Q: What does r2SCAN+rVV10 give for the reaction Sn-O + HBr → Sn-Br + H-O of one molecule with one Sn-O bond in SnO₂ in the amorphous state (state: before adding the molecule, site: one bond picked for low E_TS, r = 1.93 Å, attacked Sn coordination: 5 O, leaving O coordination: 2 Sn at 128° to the bond) (remark: a learned potential made the glass)?
A: The QTAIM charge of the attacked Sn center is 2.50 e and the net Bader charge on the departing O is -1.23 e.